According to DFT-PBE, the CuGaS₂ (112̄0) surface (P3m1) (film thickness 5.7 Å) has a specific surface energy of 0.26 J/m2.

At the DFT-PBE level, the Al₂SiO₅ (001) surface (Cmcm) (film thickness 4.5 Å) (remark: doubtful: it includes the strain energy of another functional's geometry) shows a specific surface energy of 1.68 J/m2.

At the DFT-PBEsol level, the (110) surface plane of diaspore (HAlO₂) (Pnma) (film thickness 6.9 Å) (remark: doubtful: it includes the strain energy of another functional's geometry) shows a specific surface energy of 2.36 J/m2. In experiments on HAlO2 (boehmite, Cmcm), the mean surface energy is 0.5 J/m².

According to r²SCAN+rVV10, the orthorhombic RuB₂ (100) surface (film thickness 4.3 Å) (remark: doubtful: it includes the strain energy of another functional's geometry) has a specific surface energy of 3.14 J/m2.

According to SevenNet-0 (machine-learned potential), the Ta₂O₅ (010) surface (Pmmn) (film thickness 6.5 Å) has a specific surface energy of 0.61 J/m2.

According to DFT-PBEsol, the (11-20) surface of WSiC2 (P63mc) (4.6 Å film) has a specific surface energy of 2.24 J/m2.

According to DFT-PBE, the MgZnO₂ (101̄0) surface (R3̄m) (film thickness 4.4 Å) has a specific surface energy of 1.69 J/m2.

At the DFT-PBE level, the ZrGeTe₄ (110) surface (Cmc2₁) (film thickness 3.8 Å) shows a specific surface energy of 0.31 J/m2.

At the DFT-PBE level, the Sr₂FeH₆ (111) surface (Fm3̄m) (film thickness 8.6 Å) (remark: doubtful) shows a specific surface energy of 0.48 J/m2.

According to MACE-MPA-0 (machine-learned potential), the orthorhombic Mo₂C (010) surface (film thickness 9.1 Å) has a specific surface energy of 2.95 J/m2.

At the DFT-PBE level, the costibite CoSbS (100) surface (film thickness 8.9 Å) (remark: doubtful: it includes the strain energy of another functional's geometry) shows a specific surface energy of 1.06 J/m2.

According to DFT-r2SCAN, the AgCu₂ (112̄0) surface (P3̄m1) (film thickness 6.7 Å) has a specific surface energy of 1.23 J/m2.

At the DFT-PBE level, the CdSnTe₃ (112̄0) surface (R3m) (film thickness 4.4 Å) shows a specific surface energy of 0.01 J/m2.

According to DFT-r2SCAN, the (010) surface of Cd4S2SeTe (Cm) (10.7 Å film) has a specific surface energy of 0.30 J/m2.

At the MACE-MPA-0 (machine-learned potential) level, the (010) surface of Ga3AlAs3Sb (Cm) (10.2 Å film) shows a specific surface energy of 0.54 J/m2.

At the PET-MAD-S 1.6 (machine-learned potential) level, the (010) surface of NaY2ScS4 (C2/m) (3.9 Å film) shows a specific surface energy of 0.93 J/m2.

At the DFT-PBEsol level, the Bi₂Sb₂Se₃Te₃ (010) surface (C2/m) (film thickness 8.4 Å) shows a specific surface energy of 0.40 J/m2.

At the EAM (force field) level, the FeNi (112̄0) surface (R3̄m) (film thickness 7.6 Å) shows a specific surface energy of 1.85 J/m2.

At the DFT-PBE level, the CdHgSe₂ (110) surface (Pmn2₁) (film thickness 11.4 Å) shows a specific surface energy of 0.18 J/m2.

According to DFT-PBEsol, the (001) surface of rock-salt ZrN (Fm-3m) (11.4 Å film) has a specific surface energy of 1.62 J/m2.

At the DFT (LDA) level, the HfZrN₂ (110) surface (P4/mmm) (film thickness 4.5 Å) (remark: doubtful: it includes the strain energy of another functional's geometry) shows a specific surface energy of 2.00 J/m2.

According to vdW-DF-cx, the (10-10) surface of wurtzite GaN (P63mc) (11.2 Å film) (remark: doubtful: it includes the strain energy of another functional's geometry) has a specific surface energy of 1.87 J/m2.

According to DFT-r2SCAN, the (100) surface of Ga3Al2Sb5 (Imm2) (4.3 Å film) has a specific surface energy of 0.50 J/m2.

At the PBE+D3(BJ) level, the Ga₄AlP₄As (100) surface (Imm2) (film thickness 5.8 Å) (remark: doubtful: it includes the strain energy of another functional's geometry) shows a specific surface energy of 1.06 J/m2.